When carlfriesite (CaTe3O8) is calculated with DFT-LDA, the calculated largest gap near EF is 2.515 eV and the calculated E_gap (HOMO-LUMO) is 2.515 eV.
We ran r2SCAN meta-GGA on a (11-20) slab of BaCaAs2 (space group P-6m2, #187) (film thickness 11.8 Å) and found that its work function Φ is 2.78 eV.